Computed values

| Formula | Symmetry | System | Functional | Remark | Result |
|---|---|---|---|---|---|
| MgScNb2N4 | P2/m | C substituting for N (next to 2 Mg, 3 Nb and 1 Sc), 1 in 16 | HSE | doubtful: the cells may differ in a second way, such as a distortion that only some of them made, so their differences needn't come from the stated change | energy of substitution 1.0 eV |
| SrHgO2 | R-3m | Bi substituting for Hg, 1 in 7 | MS1 | doubtful: it includes the strain energy of another functional's geometry | energy of substitution 0.6 eV |
| Ba2HgPSb | P-1 | neutral missing phosphorus atom (v_P), relative to the pure elements, supercell of 30 atoms | MACE-MPA-0 (machine-learned potential) | - | defect formation enthalpy ΔHf 1.2 eV |
| PdAg5Sn2 | P3m1 | - | LDA | - | electronic density of states near the Fermi level (within about 0.4 eV) 0.325 states/eV per atom |
| Hf2Zr3S7Se3 | - | tin incorporated on the hafnium sublattice (Sn_Hf) (next to 2 S and 4 Se) in a sheet, site fraction 1/4 | GGA-PBEsol | doubtful: it relaxed to a cell whose proportions differ from the given one's by over 8% | energy of substitution 3.6 eV |
| Cu2Sb2Se5 | - | neutral selenium antisite on the copper site (Se_Cu) in a sheet, relative to the pure elements, supercell of 36 atoms | PET-OMat-S (machine-learned potential) | - | defect formation enthalpy ΔHf 0.6 eV |
| La2Pt2Mg | P4/mbm | - | PET-OMAD-S (machine-learned potential) | - | V/N 24 A^3/atom |
| calcium titanate-type MgAl2O4 | - | tantalum incorporated on the aluminum sublattice (Ta_Al), site fraction 1/12 | TASK | - | net spin magnetic moment per cell 1.996 Bohr magnetons; maximum local spin moment 1.408 Bohr magnetons |
| Ge | P42/mnm | (110)-oriented surface, slab thickness 9.2 Å, H-passivated | GGA-PBEsol | - | electron affinity χ 3.7 eV |
| BaAgAuF12 | Pmm2 | - | HSE06+D3 | doubtful: the cell and its end members may not have kept one structure | formation energy referenced to the P-4m2 phases of BaAu2F12 and BaAg2F12 -0.140 meV/atom |
| ScInAl2N4 | C2/m | (010)-oriented surface, 7.6 Å slab | TM | doubtful: it includes the strain energy of another functional's geometry | surface energy σ 2.6 J m⁻² |
| HfCu8In3 | P1 | neutral missing indium atom (v_In) (next to 12 Cu, 3 Hf and 1 In), supercell of 36 atoms | GGA-PBEsol | - | electronic density of states near the Fermi level (within about 0.4 eV) 0.293 states/eV per atom |